r2SCAN molecular dynamics predicts that one impact of a neutral 35 eV Ar atom on a-SiO2 (free OH areal density 1.4 nm⁻²) (impacting along the normal, with in-plane distances of 0.34 Å from O (0.6 Å below the surface top) and 1.46 Å from Si (1.2 Å below the surface top), at 0 K) (remark: one trajectory, not a mean; a learned potential made the glass) has a maximum depth d_max of Ar below the topmost host atom (negative above it) of 3.67 Å, a r_min(projectile–H) over the trajectory of 2.36 Å, a r_min(projectile–O) over the trajectory of 1.55 Å and a r_min(projectile–Si) over the trajectory of 1.90 Å.